DFT results

According to GGA-PBEsol, Ge3Sn2SiN8 (space group C2, monoclinic) has an electron band mass of 0.19 m₀.

At the GGA-PBEsol level, HfTiS4 (space group Pc, monoclinic) (remark: doubtful) shows an electron band mass of 2.46 m₀.

At the r²SCAN+rVV10 level, beta-Li2SO4 (space group P2_1/c, monoclinic) shows an electron band mass of 0.64 m₀.

At the LDA level, Pb4S2TeSe (space group Fmm2, orthorhombic) shows an electron band mass of 0.12 m₀.